Simulation summary

compound; case; theory; remark; vapour-phase mole fraction at the temperature where the vapour pressure reaches 1 Torr
gaseous Ga2(C4H11OSi)2(CH2SiMe3)4 in the saturated vapor over solid Ga2(C4H11OSi)2(CH2SiMe3)4 (C4H11OSi has SMILES C[Si](C)(C)C[O-], CH2SiMe3 has SMILES C[Si](C)(C)[CH2-]); molecular crystal, space group P-1, 2 formula units per primitive cell; PBE0-D4//rev-vdW-DF2; "the same calculation in rev-vdW-DF2 missed its lab check on differences between like compounds; melting and decomposition are ignored; this method overstates metal-organics' vapor pressures, on average over tenfold"; 1
gaseous MgC4H10O in the saturated vapor over solid Mg4(OiPr)4(Me)4; molecular crystal, space group P2/c, 2 formula units per primitive cell; r2SCAN+rVV10//rev-vdW-DF2; "the same calculation in rev-vdW-DF2 missed its lab check on differences between like compounds; melting and decomposition are ignored"; 7.5e-14